Simulation summary

LAK on r²SCAN geometries predicts that a Ga atom (bonded to 4 O; 3.85 Å from the defect) at an O vacancy holding one H (charge +1; as H on metal; the missing O was bonded to 2 Ga and 2 Zn; nearest metals Ga at 1.8 Å, Ga at 1.9 Å, Zn at 2.6 Å, Zn at 3.3 Å and Zn at 3.6 Å) in reduced-density amorphous InGaZnO4 (ρ = 5.24 g cm⁻³) (remark: such values missed their lab check; a learned potential made the glass) has a ⁷¹Ga quadrupolar coupling constant C_Q of 16.4 MHz.